When the reactant complex of the gas-phase reaction HfCp2Cl2 + Si(NH2)4 → Hf(NH2)Cp2Cl + SiCl(NH2)3 (singlet; second reactant: a molecular model of an amino group; surface modeled: silicon nitride) is calculated with ωB97X-D3(BJ), the Hf-Cl distance (bond that the reaction breaks) is 2.58 Å, the Hf-Cl Mayer bond order (bond that the reaction breaks) is 0.84, the Si-N distance (bond that the reaction breaks) is 1.80 Å, the Si-N Mayer bond order (bond that the reaction breaks) is 0.92, the Hf-N distance (bond that the reaction forms) is 2.38 Å and the Hf-N Mayer bond order (bond that the reaction forms) is 0.51.
We ran DFT (r2SCAN) on an O atom (bonded to 3 Ga; 3.01 Å from the defect) at an O vacancy holding one H (charge -1; as H on metal; the missing O was bonded to 4 Ga; nearest metals Ga at 1.4 Å, Ga at 1.8 Å, Ga at 2.3 Å, Ga at 2.5 Å and Ga at 3.3 Å) in amorphous In-Ga-O with In:Ga = 1:5 (remark: not checked against measurements; a learned potential made the glass; it may ionize in a larger cell; metals trap two of the electrons, and in HSE06 such forms are almost never as stable as charge +1; without the cell's charged background, about 0.2 eV higher per unit of positive charge; with the core hole its sign may differ) and found that its initial-state O 1s binding-energy shift (relative to its element's mean in the defect-free film) is -0.37 eV and its initial-state O 1s binding-energy shift (relative to the same atom without the defect) is -0.14 eV.
When an H atom (neighbours Ga at 1.55 Å (which has 4 O), Ga at 2.14 Å (4 O); nearest O at 2.52 and 2.52 Å; H at 2.26 Å) at an O vacancy holding two H (charge 0; as two H on metals; the missing O was bonded to 1 In and 2 Ga; nearest metals Ga at 2.0 Å, Ga at 2.2 Å, In at 2.7 Å, In at 3.4 Å and In at 3.6 Å) in amorphous In-Ga-Zn-O (In:Ga:Zn = 3:1:1) is calculated with DFT (r2SCAN) (remark: such values missed their lab check, which had only other elements; a learned potential made the glass), the quadrupole coupling C_Q of ²H is 0.086 MHz and the field-gradient asymmetry η is 0.11.
We ran r2SCAN+rVV10//rev-vdW-DF2 on the elementary step CH₃CHNCH₃* + * → CH₃CNCH₃* + H* on Ni₂Al₃(101̄1) with Al termination (remark: not checked against measurements) and found that its reaction energy (each species adsorbed separately) is -0.04 eV.